a symmetry test for piezoelectricity predicts that Mo<sub>2</sub>MgO<sub>4</sub> [Fd-3m] has a largest harvesting figure e31,f²/ε of 0.0 GPa, a hydrostatic piezoelectric coefficient of 0.0 pC/N, a largest piezoelectric shear coefficient of 0.0 pC/N and a largest coupling of a shear thickness vibration of 0.0 %.